ordered Ge$_{0.75}$Si$_{1.25}$C (space group Pm, #6), under biaxial strain of -1.6% in the (100) plane; r2SCAN; DOS near E$_F$ (about ±0.4 eV) 0.166 states/eV per atom; average in-plane stress (tensile positive) -3.691 GPa
Nb$_5$TaP$_6$ (space group Pmm2, #25); TPSS; DOS near E$_F$ (about ±0.4 eV) 0.265 states/eV per atom